{"formula": "CrAl5", "sg": "C2/c", "case": "substitutional Mo impurity at the Cr site, 1-in-6 replacement", "xc": "PBEsol", "D(E) averaged from about 0.4 eV below to about 0.4 eV above EF [states/eV per atom]": 0.355}
{"formula": "Fe3PtNi4", "sg": "I4/mmm", "xc": "TM", "D(E) averaged from about 0.4 eV below to about 0.4 eV above EF [states/eV per atom]": 0.770, "spin polarization near EF [%]": -58.70, "largest local spin magnetic moment μ_spin [μB]": 2.899}
{"formula": "Cu3SbSe4", "sg": "P-43m", "case": "substitutional Sn impurity at the Sb site, 1-in-4 replacement", "xc": "r2SCAN", "D(E) averaged from about 0.4 eV below to about 0.4 eV above EF [states/eV per atom]": 0.428}
{"formula": "Zr12Al5InN6", "sg": "P-62m", "xc": "SCAN+rVV10", "D(E) averaged from about 0.4 eV below to about 0.4 eV above EF [states/eV per atom]": 0.369}
{"formula": "CdI2-type ZrTe2", "case": "substitutional Cu impurity at the Zr site, 1-in-9 replacement", "xc": "r²SCAN+rVV10", "D(E) averaged from about 0.4 eV below to about 0.4 eV above EF [states/eV per atom]": 0.338}
{"formula": "ScZr7", "sg": "Immm", "case": "neutral interstitial O, supercell of 24 atoms", "xc": "PBEsol", "D(E) averaged from about 0.4 eV below to about 0.4 eV above EF [states/eV per atom]": 0.977}
{"formula": "HfZr2B6", "sg": "P6/mmm", "xc": "r2SCAN", "D(E) averaged from about 0.4 eV below to about 0.4 eV above EF [states/eV per atom]": 0.093}
{"formula": "MoN", "sg": "P63/mmc", "xc": "r²SCAN+rVV10", "D(E) averaged from about 0.4 eV below to about 0.4 eV above EF [states/eV per atom]": 0.390}
{"formula": "CoNi2Si3", "sg": "P4/mmm", "xc": "MVS", "D(E) averaged from about 0.4 eV below to about 0.4 eV above EF [states/eV per atom]": 0.419}
{"formula": "In2Al4N3P3", "sg": "P1", "case": "Sn substituting for In (site 1 of 2), 1 in 4", "xc": "r2SCAN", "D(E) averaged from about 0.4 eV below to about 0.4 eV above EF [states/eV per atom]": 0.129}
{"formula": "ZrCuGaGe", "sg": "P4/nmm", "case": "neutral Ge vacancy, 32-atom cell", "xc": "HSE06", "D(E) averaged from about 0.4 eV below to about 0.4 eV above EF [states/eV per atom]": 0.438}
{"formula": "BaIrSO", "sg": "P21/m", "xc": "vdW-DF-cx", "D(E) averaged from about 0.4 eV below to about 0.4 eV above EF [states/eV per atom]": 0.377}
{"formula": "Sc2FeCo3", "sg": "R-3m", "case": "Ni substituting for Fe, 1 in 4", "xc": "r²SCAN+rVV10", "D(E) averaged from about 0.4 eV below to about 0.4 eV above EF [states/eV per atom]": 0.755, "spin polarization near EF [%]": -45.35, "M_tot per cell [μB]": 18.52, "largest local spin magnetic moment μ_spin [μB]": 2.587}
{"formula": "Ru2CoAl3", "sg": "Fmmm", "case": "substitutional Pt impurity at the Al site (next to 2 Co and 6 Ru), 1-in-12 replacement", "xc": "optB86b-vdW", "D(E) averaged from about 0.4 eV below to about 0.4 eV above EF [states/eV per atom]": 0.633}
{"formula": "Ca2Pd3AuSi4", "sg": "P-4m2", "case": "neutral Pd vacancy (site 1 of 3), supercell of 40 atoms", "xc": "WC", "D(E) averaged from about 0.4 eV below to about 0.4 eV above EF [states/eV per atom]": 0.465}
{"formula": "Mg5Sc6Al", "sg": "Cmmm", "case": "neutral H interstitial, 36-atom cell", "xc": "r²SCAN+rVV10", "D(E) averaged from about 0.4 eV below to about 0.4 eV above EF [states/eV per atom]": 0.837}
{"formula": "TaTi2SiC4", "sg": "P3m1", "case": "N substituting for C (next to 3 Si and 1 Ta), 1 in 16", "xc": "TASK", "D(E) averaged from about 0.4 eV below to about 0.4 eV above EF [states/eV per atom]": 0.183}
{"formula": "Nb3Rh", "sg": "Pm-3n", "case": "substitutional W impurity at the Nb site, 8.33% W-doped", "xc": "TM", "D(E) averaged from about 0.4 eV below to about 0.4 eV above EF [states/eV per atom]": 0.933}
{"formula": "A15 Ti3Au", "case": "substitutional Nb impurity at the Au site, 1-in-8 replacement", "xc": "r2SCAN", "D(E) averaged from about 0.4 eV below to about 0.4 eV above EF [states/eV per atom]": 1.154}
{"formula": "Mo2Ta3NbAl2C6", "sg": "Pm", "xc": "BEEF-vdW", "D(E) averaged from about 0.4 eV below to about 0.4 eV above EF [states/eV per atom]": 0.377}
{"formula": "Nb2AuC", "sg": "P63/mmc", "xc": "PBEsol", "D(E) averaged from about 0.4 eV below to about 0.4 eV above EF [states/eV per atom]": 0.533}
{"formula": "Ni9Ge2As", "sg": "P4/mmm", "case": "substitutional In impurity at the Ge site, 1-in-8 replacement", "xc": "PBEsol", "remark": "doubtful: the average over energy may be far from the value at the Fermi level itself, and can even change the other way", "D(E) averaged from about 0.4 eV below to about 0.4 eV above EF [states/eV per atom]": 0.655}
{"formula": "TaW3S7Te", "sg": "P1", "xc": "mBEEF", "remark": "doubtful", "D(E) averaged from about 0.4 eV below to about 0.4 eV above EF [states/eV per atom]": 0.287}
{"formula": "Ca2CuO3", "sg": "Immm", "case": "Al substituting for Cu, 1 in 5", "xc": "r²SCAN+SOC", "D(E) averaged from about 0.4 eV below to about 0.4 eV above EF [states/eV per atom]": 0.150}